DFT results

crystal & case & functional & remark & result \\
\hline
amorphous Al2O3 on amorphous In3GaZn2O8 & Al atom (bonded to 5 O at 1.82 to 2.06 Å; 2.3 Å from the defect's centre; 5.5 Å into the amorphous Al2O3 from the other interface) at an O vacancy (charge +2; 4.2 Å into the amorphous Al2O3 from the interface) in a stack & r2SCAN ΔSCF on HSE06 geometries & atoms' shifts narrowly missed their lab check; one small model of the interface; includes a wider rearrangement of the stack; an unsure alignment; the frozen core made Al's shifts 12% off in test molecules & change in the same atom's Al 2p binding energy on introducing the defect 0.70 eV \\
AlAs & H_i-v_As pair, charge +2, atom: Al with 3 As at 2.39 to 2.40 Å, 2.9 Å from the defect & HSE06 ΔSCF on r2SCAN geometries & such values missed their lab check, which had only other elements; one k-point can split like atoms by about 0.3 eV & ΔEB(Al 2p) relative to the perfect crystal 1.29 eV \\
pseudomorphic Al0.25Ga0.75N on GaN(0001) & Al atom (bonded to 3 N at 1.85 Å; 2.1 Å from the defect's centre; 1.4 Å into the Al0.25Ga0.75N from the interface at the Ga face (0001) of GaN) at an N vacancy (charge +1; 3.5 Å into the Al0.25Ga0.75N from the interface at the Ga face (0001) of GaN) in a stack & r2SCAN ΔSCF on HSE06 geometries & atoms' shifts narrowly missed their lab check; one small model of the interface; the alloy is an ordered stand-in; the frozen core made Al's shifts 12% off in test molecules & change in the same atom's Al 2p binding energy on introducing the defect 0.79 eV \\
AlN & S_N-Ga_Al pair, charge -1, atom: Al with 3 N at 1.85 to 1.86 Å and 1 S at 2.21 Å, 2.2 Å from the defect & PBEsol ΔSCF on r2SCAN geometries & such values missed their lab check, which had only other elements & ΔEB(Al 2p) relative to the perfect crystal -0.20 eV \\
amorphous Al2O3/amorphous InGa3Zn2O8 heterostructure & Al atom (bonded to 4 O at 1.76 to 2.02 Å and 1 S at 2.26 Å; bonded to the added S; 0.1 Å into the amorphous InGa3Zn2O8 from the interface) at an O vacancy with added S (charge 0; 0.6 Å into the amorphous Al2O3 from the interface) in a stack & r2SCAN ΔSCF on HSE06 geometries & atoms' shifts narrowly missed their lab check; one small model of the interface; includes a wider rearrangement of the stack; the frozen core made Al's shifts 12% off in test molecules & change in the same atom's Al 2p binding energy on introducing the defect -0.06 eV \\
amorphous Al2O3 on amorphous SiO2 & Al atom (bonded to 4 O at 1.72 to 1.80 Å; 2.0 Å from the defect's centre; 3.2 Å into the amorphous Al2O3 from the interface) at an O vacancy with added 2 H (charge +4; 2.4 Å into the amorphous Al2O3 from the interface) in a stack & r2SCAN ΔSCF on HSE06 geometries & atoms' shifts narrowly missed their lab check; one small model of the interface; includes a wider rearrangement of the stack; an unsure alignment; atoms move off their sites; the passivant doesn't stay bonded at the defect; the frozen core made Al's shifts 12% off in test molecules & change in the same atom's Al 2p binding energy on introducing the defect 2.30 eV \\
Al2O3/4H-SiC(0001) interface & Al atom (bonded to 1 H at 1.52 Å and 3 O at 1.74 to 1.80 Å; bonded to the added H; 2.4 Å into the amorphous Al2O3 from the interface at the Si face (0001) of 4H-SiC) at interstitial H (charge -1; 2.9 Å into the amorphous Al2O3 from the interface at the Si face (0001) of 4H-SiC) in a stack & HSE06 ΔSCF & atoms' shifts narrowly missed their lab check; one small model of the interface; includes a wider rearrangement of the stack; the frozen core made Al's shifts 12% off in test molecules & change in the same atom's Al 2p binding energy on introducing the defect -1.57 eV \\
4H-SiC & As_Si-Al_Si pair, 4H polytype, charge 0, on the Si site with 4 C at 1.89 to 1.90 Å and the Si site with 4 C at 1.88 to 1.89 Å, atom: Al with 4 C at 1.97 to 1.99 Å, part of the defect & r2SCAN ΔSCF & such values missed their lab check, which had only other elements & Al 2p core-level binding energy shift relative to substitutional Al on the Si site in charge state -1 0.42 eV; Al 2p BE shift due to initial-state effects, relative to the Al-on-Si defect at q = -1 0.42 eV; final-state contribution to the Al 2p core-level shift relative to Al on the Si site in charge state -1 0.00 eV \\
Ti3AlC(001)/a-HfO2/Ti3AlC(001) MIM structure & Al atom (bonded to 1 O at 1.90 Å and 7 Ti at 2.61 to 3.11 Å; 3.2 Å from the defect's centre; in the electrode's outer plane) at Al on Hf's site (2.9 Å into the amorphous HfO2 from the electrode's outer plane) in a stack & r2SCAN ΔSCF & atoms' shifts narrowly missed their lab check; one small model of the interface; includes a wider rearrangement of the stack; the stack's own moments are left out; the frozen core made Al's shifts 12% off in test molecules & change in the same atom's Al 2p binding energy on introducing the defect 0.89 eV \\
Al0.25Ga0.75N(0001)–Al2O3 interface structure & Al atom (bonded to 4 O at 1.73 to 1.81 Å; 2.2 Å from the defect's centre; 2.6 Å into the amorphous Al2O3 from the interface at the Ga face (0001) of Al0.25Ga0.75N) at an O vacancy (charge +2; 3.0 Å into the amorphous Al2O3 from the interface at the Ga face (0001) of Al0.25Ga0.75N) in a stack & HSE06 ΔSCF & atoms' shifts narrowly missed their lab check; one small model of the interface; the glass has partly ordered; the frozen core made Al's shifts 12% off in test molecules & change in the same atom's Al 2p binding energy on introducing the defect 1.15 eV \\
SiO2/Al0.25Ga0.75N system (polar Al0.25Ga0.75N orientations) & Al atom (bonded to 1 F at 1.67 Å and 3 N at 1.86 to 1.89 Å; bonded to the added F; 0.9 Å into the Al0.25Ga0.75N from the interface at the metal face (0001) of Al0.25Ga0.75N) at a Ga dangling bond (backed by three N) with added F (charge 0; at the interface at the metal face (0001) of Al0.25Ga0.75N) in a stack & r2SCAN ΔSCF on HSE06 geometries & atoms' shifts narrowly missed their lab check; one small model of the interface; the passivant doesn't stay bonded at the defect; the defect has rebonded away from its first site; the frozen core made Al's shifts 12% off in test molecules & ΔEB(Al 2p) with respect to the mean EB inside the Al0.25Ga0.75N without the defect -0.41 eV \\
amorphous ZrO2 on amorphous Al2O3 & Al atom (bonded to 3 O at 1.86 to 1.90 Å and 1 Zr at 3.03 Å; 1.7 Å from the defect's centre; 1.7 Å into the amorphous Al2O3 from the interface) at an O vacancy (charge -1; spin moment 1 μB; 0.1 Å into the amorphous Al2O3 from the interface) in a stack & r2SCAN ΔSCF on HSE06 geometries & atoms' shifts narrowly missed their lab check; one small model of the interface; the mean of any spin-split line; the frozen core made Al's shifts 12% off in test molecules & change in the same atom's Al 2p binding energy on introducing the defect -1.60 eV \\